Formula & Space group & Theory & Average Pd-site bond length (6 nearest neighbors) [Å] \\
\hline
PdCo$_{2}$TiSi$_{4}$ & Pm & DFT-PBEsol & 2.554 \\